Formula	Symmetry	Functional	Result
monoclinic CsAlP2Se2S5	C2	hybrid DFT (HSE06)	theoretical minimum direct band gap 3.05 eV; theoretical Eg (with SOC) 3.03 eV
orthorhombic Cs4As3	Cmcm	r²SCAN+rVV10	average volume of cesium atoms by Bader partitioning 39.8 Å^3; average volume of arsenic atoms by Bader partitioning 40.1 Å^3
orthorhombic MgNi2Ir	Cmmm	DFT (r2SCAN)	DOS at EF with SOC 0.83 per eV per atom; cohesive energy including spin-orbit coupling 4.43 eV/atom
LaPdAuSi2	I-4m2	DFT (r2SCAN)	avg. Bader charge (La) 1.60 e; avg. Bader charge (Pd) -0.65 e; avg. Bader charge (Au) -0.97 e; avg. Bader charge (Si) 0.01 e
trigonal Na2SO3	P-3	DFT (r2SCAN)	S–O nearest-neighbor distance 1.53 angstrom; Na–O nearest-neighbor distance 2.32 angstrom
triclinic C22H18CuLu2N2O18	P-1	r²SCAN+rVV10	Lu–O nearest-neighbor distance 2.20 angstrom
hexagonal Ca(OH)Br	P63mc	DFT (r2SCAN)	avg. Bader charge (Ca) 1.61 e; avg. Bader charge (O) -1.38 e; avg. Bader charge (H) 0.57 e; avg. Bader charge (Br) -0.79 e
hexagonal ScMnB4	P6/mmm	DFT (r2SCAN)	unscreened Drude plasma energy 4.77 eV; minimum Drude plasma frequency over polarization directions 4.37 eV; lowest plasmon excitation energy 21.98 eV; solar absorptance of an opaque sample 47 %; T_lum (film thickness 10 nm) 28 %; bandwidth of hyperbolic dispersion 0.00 eV